[transition-state theory on ωB97M-V//r2SCAN+rVV10] amorphous WO3 with 4.1 OH/nm² (model of the native oxide on W), (cyclopentadienyl)trimethoxohafnium adsorbed, in-plane cell area 1.46 nm², pressure of the gas 10 Pa (remark: not checked against measurements; a structure isn't fully relaxed; one patch of a glass that a learned potential made; the adsorbed molecule has a nearly broken bond): lg θ_eq for molecular adsorption at 250 °C, with no reactions considered = -0.9
[scalar-relativistic MP2] isolated neutral Mn–Mo atom pair, most stable electronic state found within the spin-unrestricted approach (remark: less sure, as one determinant describes the pair poorly; unlike r2SCAN's): 2M_S at R = 1.6 Å = 3
[PBEsol ΔSCF on r2SCAN+rVV10 geometries] bare Ir(111), Ru atom (in C5H5Ru; bonded to 5 C, and to 3 Ir of the surface) of the adsorbed product of the step RuCp2 → Ru(C5H5)* + C5H5*, coverage 0.98 per nm² (remark: not checked against measurements; the product may have lower forms; less sure for a transition metal in a compound): core-level Ru 3d5/2 binding-energy shift (relative to Ru bonded to 10 C in gaseous RuCp2, after adding the adsorbate-free surface's work function) = -0.38 eV
[r²SCAN] added hydrogen atom in amorphous Ni50Zr50, ensemble average over cells, no zero-point contribution (remark: this method missed its lab check on diffusion barriers; the glass itself settled at a site, which makes this unsure; for H in metallic glasses such barriers are mostly above the measured ones; a learned potential made the glass): E_a,diff = 0.72 eV